Calculated properties

[r2SCAN-D4//PBE0-D3(BJ)] gas-phase reaction GaMe2(NSi2H6) → GaMe2 + NSi2H6, NSi2H6: disilylamido (remark: not checked against measurements): bond dissociation enthalpy at 298 K = 394.5 kJ/mol
[r2SCAN+rVV10] atomic N adsorbed on bare Ru(0001), coverage 0.99 per nm² (remark: this method missed its lab check): adsorption energy (negative if bound) = -6.12 eV, adsorption energy (against half a free N2 molecule) = -1.33 eV
[HSE06] β-silicon nitride, O_i defect, total spin moment of 1 μB in the +1 charge state and 0 μB in the 0 charge state, with a metastable structure in the 0 charge state (remark: such values missed their lab check): emission width at 0 K (electron capture at charge +1) = 0.70 eV
[RPBE] Cl diffusion along the Σ3(111)[1-10] symmetric tilt GB in bcc Mo (remark: the same calculation in r2SCAN missed its lab check): energy of the substitutional Cl above the most stable state of Cl there = 0.00 eV, energy of the Cl interstitial or interstitialcy above the most stable state of Cl there = 0.15 eV
[r2SCAN+rVV10] methylated amorphous SiO2 as a model for SiOCH, with 2.8 Si–CH3 nm⁻² and 1.4 OH nm⁻², reaction acetone → C3H6O(CH3)* (in which the surface's Si-C bond parts, with what it took from the surface in brackets), 1.45 nm² supercell (remark: not checked against measurements; one patch of a glass that a learned potential made; the slab may have a lower form): reaction energy (from the separated reactants to the adsorbed products) = -1.54 eV
[r2SCAN with spin–orbit coupling] Pd3CaO4 (#223), r2SCAN lattice parameters and atomic positions (remark: it has a gap, or nearly one, in some functional, so may be no metal): product ρλ of resistivity and mean free path (constant mean free path) = 135 ×10⁻¹⁶ Ω m²
[ωB97X-D3(BJ)] post-reaction complex of the silylation MoO2I2 + Si2H6 → MoO2(SiH3)I + SiH3I in the gas phase, singlet state: Mo-I distance (bond that the reaction breaks) = 2.85 Å, Mo-I Mayer bond order (bond that the reaction breaks) = 0.52, Si-Si distance (bond that the reaction breaks) = 6.12 Å, Si-Si Mayer bond order (bond that the reaction breaks) = 0.00, Mo-Si distance (bond that the reaction forms) = 2.54 Å, Mo-Si Mayer bond order (bond that the reaction forms) = 0.89
[ωB97M-V//ωB97X-D3(BJ)] gas-phase dissociative electron attachment e⁻ + Fe(OH)(Me-amd) → Fe(OH)⁻ + Me-amd, Me-amd: N,N'-dimethylacetamidinato (remark: not checked against measurements): thermochemical threshold energy at 0 K = 2.87 eV